First-principles data

At the HSE06 level, a Mg$_{3}$La$_{3}$AuIn$_{2}$(10$\bar{1}$0) slab [P$\bar{6}$2m] (slab thickness = 6.6 Å) (remark: doubtful) shows a density of states within about 0.2 eV of the Fermi level of 0.876 states/eV per atom.